Simulation summary

amorphous mixed oxide of indium, gallium and zinc in the atomic proportions 4:2:3, O atom (bonded to 1 In, 2 Ga and 1 Zn; 3.42 Å from the defect) at an O vacancy holding one H (charge +1; as H on metal; the missing O was bonded to 2 In and 1 Ga; nearest metals Ga at 1.6 Å, In at 2.1 Å, In at 2.9 Å, In at 3.1 Å and Ga at 3.2 Å) by DFT-r2SCAN (remark: not checked against measurements; a learned potential made the glass; without the cell's charged background, about 0.2 eV higher per unit of positive charge; with the core hole its sign may differ) → initial-state chemical shift of the O 1s binding energy from its mean in the defect-free film 0.11 eV, change in the atom's initial-state O 1s binding energy on introducing the defect -0.04 eV
alpha-Al2O3 in R-3c, As on O's site, charge 0, spin 1/2, about C2 symmetry, nucleus: Al with 5 O at 1.78 to 2.18 Å, 2.28 Å from the atom with the most spin, mean of 2 alike by DD-PBE0 on HSE06 geometries (remark: the isotropic part lacks core polarization) → ²⁷Al Fermi contact coupling A_iso 70.4 MHz, ²⁷Al dipolar hyperfine coupling b (A∥ = a_iso + 2b) 6.83 MHz
InGaZnO4 in P2/m, N on O's site next to a vacancy of In, with its cations ordered, in its lowest form at each charge by DD-r2SCAN (remark: the supercell may bias an open shell's anisotropy; not checked against measurements) → strain derivative of the defect formation energy, dE_f/dε, for biaxial tension in the (001) plane, q = +1, EF at the VBM 123 meV/%, formation energy strain slope, uniaxial tension ∥ [100], q = +1, EF − E_VBM = 0 -35 meV/%
an adlayer of MoCp on Mo(110), 1.12 nm² cell by rev-vdW-DF2 → WF at 0.9 per nm² 4.47 eV, average Bader charge per adsorbate at a coverage of 0.9 nm⁻² 0.05 e, WF at 2.7 per nm² 3.49 eV, average Bader charge per adsorbate at a coverage of 2.7 nm⁻² -0.51 e, WF at 3.6 per nm² 3.67 eV, average Bader charge per adsorbate at a coverage of 3.6 nm⁻² -0.41 e
elementary step CHCHCHC* + * → CCHCHC* + H* on NbSi2(10-12) with Si termination by harmonic transition-state theory on r2SCAN+rVV10//rev-vdW-DF2 (remark: the same calculation in rev-vdW-DF2 missed its lab check on barriers) → log10 of the forward rate coefficient in s⁻¹ at 200 °C 4.2, log10 of the forward rate coefficient in s⁻¹ at 300 °C 5.7, log10 of the forward rate coefficient in s⁻¹ at 400 °C 6.8, log10(k_rev/s⁻¹) at 300 °C, per site at unit coverages 4.6
isolated neutral Ne–Ne atom pair, unrestricted formalism, lowest electronic state obtained by scalar-relativistic MP2 (remark: unlike r2SCAN's) → net number of unpaired electrons at 0.4 Å 0.00, net number of unpaired electrons at 1 Å 0.00
gaseous VO(OiPr), name: isopropoxooxovanadium by ωB97M-V//ωB97X-D3(BJ) → vanadium 4s content of the orbital containing the added electron in the relaxed negative ion 55 %, vanadium 3d content of the orbital containing the added electron in the relaxed negative ion 26 %, oxygen 2p content of the orbital containing the added electron in the relaxed negative ion 7 %, fraction of the relaxed anion's excess-electron orbital outside the occupied free-atom shells 12 %, root-mean-square radius of the excess electron's orbital at the optimized anion geometry 1.9 Å
near-interface V_O, monoclinic HfO2(001) on amorphous SiO2, 0.6 Å into the amorphous SiO2 from interface 1, at a site bonded to 1 Hf + 1 Si, Fermi level at the VBM of monoclinic HfO2, against O2 molecules by DFT-HSE06 (remark: one site in one model; not checked against measurements) → formation energy for a defect charge of +2 -3.00 eV, formation energy for a defect charge of +1 1.87 eV, formation energy for a defect charge of 0 5.25 eV, formation energy for a defect charge of -1 10.80 eV, formation energy for a defect charge of -2 16.74 eV
amorphous In-Ga-Zn oxide (In:Ga:Zn = 2:1:2), O atom (bonded to 2 In and 1 Zn; 1.58 Å from the defect) at interstitial H (charge +1; as a hydroxyl; nearest metals In at 2.5 Å, In at 2.7 Å, In at 2.8 Å, Zn at 2.8 Å and In at 2.9 Å) by LAK on r2SCAN geometries (remark: such values missed their lab check; a learned potential made the glass; includes a lasting rearrangement of the glass; the sign means little, as η is near 1) → C_Q(¹⁷O) 4.26 MHz
native oxide of molybdenum, modeled as amorphous MoO3 with 4.1 OH per nm², reaction O-H* + MoOF4 → O-MoF4(OH)*, 1.46 nm² supercell, gas pressure 10 Pa by transition-state theory on rev-vdW-DF2//r2SCAN+rVV10 (remark: this method missed its lab check on sticking probabilities; an upper limit; from a constrained structure, not a true saddle; one patch of a glass that a learned potential made; the product can fall back, so it assumes a further step that takes 1 s; with estimated vibrations) → base-10 logarithm of the per-site net rate in s⁻¹ at 150 °C, assuming no competing reactions -13.0, base-10 logarithm of the per-site net rate in s⁻¹ at 250 °C, assuming no competing reactions -13.0, base-10 logarithm of the per-site net rate in s⁻¹ at 350 °C, assuming no competing reactions -13.0, base-10 logarithm of the per-site net rate in s⁻¹ at 450 °C, assuming no competing reactions -13.0
NH2NH(ads) on Ir(111) with an initial acetylacetonate coverage of 1.9 per nm², 1.61 nm² cell, acac: acetylacetonate by RPBE//rev-vdW-DF2 (remark: the same calculation in rev-vdW-DF2 missed its lab check on clean surfaces; the clean surface's cell may differ in width) → ΔE_ads relative to the clean surface (positive = weaker adsorption) 0.46 eV
SiFI2 adspecies on the Si termination of C54 TiSi2(111) by RPBE//rev-vdW-DF2 (remark: the same calculation in rev-vdW-DF2 missed its lab check) → formation energy referenced to gas-phase HF, SiH4, HI and H2 -2.51 eV
amorphous In-Ga oxide (In:Ga = 3:1), O atom (bonded to 1 In and 2 Ga; 3.00 Å from the defect) at an O vacancy (charge +2; the missing O was bonded to 3 In and 1 Ga; nearest metals Ga at 1.9 Å, In at 2.3 Å, In at 2.5 Å, In at 2.5 Å and In at 3.4 Å) by LAK on r2SCAN geometries (remark: such values missed their lab check; a learned potential made the glass; includes a lasting rearrangement of the glass) → C_Q(¹⁷O) 5.63 MHz
α-cristobalite SiO2(101) with 4.9 single silanols per nm², C atom (in C3H7ClSi; bonded to 2 H and 2 C) of the adsorbed product of the step O-Si(nPr)Cl2* + H → O-Si(nPr)Cl* + HCl (earlier: Si(nPr)Cl3 binds at O-H and loses Cl as HCl), coverage 0.61 per nm² by r2SCAN+rVV10 (remark: the product may have lower forms) → shortest C-H bond distance 1.09 Å, largest bond length d(C–H) 1.10 Å, length of the shortest carbon–carbon bond 1.52 Å, longest C-C bond distance 1.53 Å, height relative to the topmost heavy atom of the surface before adsorption 1.3 Å
B-substituted Al0.75Sc0.25N in the zinc blende structure, with a B cation site fraction of 4.17%, stress-free, Al34Sc12B2N48 SQS supercell, one configuration by r2SCAN+rVV10 → volume per cation site 22.18 Å^3
GaN, Ga-site Cu, charge -1, spin 1/2, about Cs symmetry, nucleus: Ga with 4 N at 1.92 to 1.96 Å, 3.17 Å from the atom with the most spin, mean of 3 alike by DFT-HSE06 (remark: the isotropic part lacks core polarization) → isotropic hf interaction constant a of ⁶⁹Ga 15.3 MHz, ⁶⁹Ga anisotropic hyperfine parameter b (A∥ = a + 2b) 2.10 MHz
an extra Cu atom in amorphous ZnSnO3, mean over cells' lowest sites by PBEsol on r2SCAN geometries (remark: not checked against measurements; a learned potential made the glass; charge or spin leaves the guest in some cells; a charge between them is left out, as it didn't stay on the guest; inside a band) → (1+/1−) level relative to the valence band maximum 0.74 eV
Sn(NMe2)4 adsorbed on amorphous HfO2 with 6.7 OH per nm², intact molecule, surface coverage 0.84 nm^-2 by rev-vdW-DF2//r2SCAN+rVV10 (remark: not checked against measurements; one small patch, and a learned potential made the glass; at best metastable, as a reacted form is lower in r2SCAN+rVV10; a bond of the surface opens) → ΔE_ads (negative means binding) -1.61 eV
clean p(2×2) Ge(100) with tilted (buckled) surface dimers and adsorbed SiCl2, intact molecule, surface coverage 0.78 nm^-2 by r2SCAN+rVV10 → shortest interfacial Si-Ge bond, adsorbate Si to substrate Ge 2.46 Å, largest adsorption-induced change in Si-Cl bond length -0.017 Å
interstitial B inside the layer in free-standing monolayer 2H-MoTe2 by rev-vdW-DF2 (remark: such values missed their lab check) → (1+/0) level relative to the valence band maximum 0.47 eV, donor ionization energy (1+/0) 0.64 eV, vacuum-referenced (+1/0) charge transition level -4.61 eV, acceptor ionization energy (0/1−) 0.85 eV, (0/1−) level's depth below the conduction band minimum 0.26 eV, vacuum-referenced (0/-1) charge transition level -4.23 eV
electron-impact ion-pair formation of Cr⁺ and I⁻ from gas-phase CrI by PBE0-D3(BJ)//ωB97X-D3(BJ) (remark: not checked against measurements) → thermochemical onset at 0 K 6.70 eV
RhSi in Pnma, 0.2 at.% excess Rh by RPBE + dilute-defect thermodynamics (remark: the same calculation in r2SCAN missed its lab check on diffusion in compounds; a lower path may exist) → Q_eff for Rh vacancy-mediated diffusion, ∥ b, 300 °C (E_f + Em) 5.98 eV, effective activation energy for diffusion along b via the Rh antisite-vacancy pair at 300 °C (formation + migration) 0.74 eV, effective activation energy for diffusion along b via the Si antisite-vacancy pair at 300 °C (formation + migration) 11.06 eV, effective activation energy for divacancy-mediated diffusion along the b axis at 300 °C (formation + migration) 4.46 eV
the gas-phase protolysis Ti(N(CH3)2)4 + N2H4 → Ti(N(CH3)2)3(NH2NH) + HN(CH3)2 by ωB97X-D3(BJ) → activation entropy ΔS‡ at 298 K and 1 bar for the singlet pathway from isolated reactants -204.6 J/(mol K), ZPE contribution to ΔH‡ relative to the separated reactants on the singlet surface 0.6 kJ/mol
GaCl3 on pristine cubic (bixbyite) In2O3(111), intact molecule, surface coverage 0.56 nm^-2 by RPBE-D3//r2SCAN+rVV10 (remark: not checked against measurements; counts from the monomer, though the vapour can be largely dimers) → ΔE_ads (negative means binding) -2.22 eV
dissociation of gaseous Co(PF3)2 into Co(PF3) and PF3 by ωB97M-V//ωB97X-D3(BJ) (remark: not checked against measurements; the double hybrid and the other functionals disagree; spin-contaminated) → bond dissociation energy (BDE) at 0 K 1.33 eV
the reaction CH3CHCH2* → CH2CHCH2* + H* on Al/Ni-terminated NiAl(110) by r2SCAN+rVV10//rev-vdW-DF2 (remark: not checked against measurements) → reaction energy with each species adsorbed separately 0.07 eV
gas-phase dissociation AlMe3(CO)⁺ → AlMe2(CO)⁺ + CH3 by ωB97M-V//ωB97X-D3(BJ) (remark: not checked against measurements) → ΔE of dissociation at 0 K 0.65 eV
bare W(110) versus AlN(0001), with NH2 on three in four of the top Al atoms and NH3 on the rest, initial uptake of tetrakis(dimethylamido)hafnium after the inhibitor aniline (100 Pa; a full layer wherever it stays), at 10 Pa precursor by transition-state theory on optB88-vdW//r2SCAN+rVV10 (no better than guessing on published processes) (remark: r2SCAN+rVV10 missed its lab check on sticking probabilities; first steps on ideal surfaces, not a film's selectivity; this approach missed its lab check on selectivity; uptake on W(110) is rough) → log10 of the uptake rate ratio of W(110) to AlN at 150 °C 2.9, log10 of the uptake rate ratio of W(110) to AlN at 250 °C 1.9, log10 of the uptake rate ratio of W(110) to AlN at 350 °C 1.2
Zr–Tc pair (neutral atoms, isolated), state: lowest found, energy reference: free atoms by scalar-relativistic MP2 (remark: not checked against measurements) → potential energy of interaction with the atoms 1.1 Å apart 104.5 eV, potential energy of interaction with the atoms 1.2 Å apart 59.76 eV, potential energy of interaction with the atoms 1.3 Å apart 32.14 eV
AlN(10-10) (clean surface), Hf atom (bonded to 4 Cl, and to 2 N of the surface) of intact adsorbed HfCl4, coverage 1.08 × 10¹⁴ cm⁻² by r2SCAN on r2SCAN+rVV10 geometries → Q_Bader of Hf (ground state) 2.34 e
beta-Si3N4 in P63/m, V on Si's site, charge -1, 2 unpaired electrons by DFT-HSE06 (remark: its small supercell probably lowers the symmetry) → on-site force constant of V along the softest direction 18.9 eV/Å², intermediate principal on-site spring constant k_mid of vanadium 27.7 eV/Å², on-site IFC of V (stiffest axis) 28.6 eV/Å²
pristine anatase TiO2(101), ordered monolayer of the thiol C18H38S (R-SH → RS* + H*, R = octadecyl, H* on a surface anion), 3.45 molecules/nm², 2 per cell by rev-vdW-DF2 (remark: not checked against measurements; protons moved, so the layer isn't quite the equation's product) → grafting energy per molecule from the vapour onto the ungrafted surface (favourable when negative) -2.24 eV, reaction energy per unit area relative to the uncoated surface and gas-phase molecules (negative = favorable) -7.7 eV/nm²